## OH-terminated α-cristobalite SiO₂(101) with 4.9 OH nm⁻² as single silanols, reaction O-H* + Si(OEt)4 + MeNH2 → O-Si(OEt)3* + EtOH + MeNH2 (first ligand exchange), in-plane supercell area of 1.63 nm²
HSE06-D3(BJ)//r2SCAN+rVV10 results
remark: not checked against measurements
pre-reaction co-adsorption energy of both molecules, negative if bound: -2.17 eV
reaction energy after byproduct desorption, relative to the separated reactants: -0.90 eV
E(separated products) − E(separated reactants) at the best site found: -1.19 eV
reaction energy ΔE from non-interacting reactants to adsorbed products, desorption not included: -2.50 eV
E_des of both gaseous products: 1.61 eV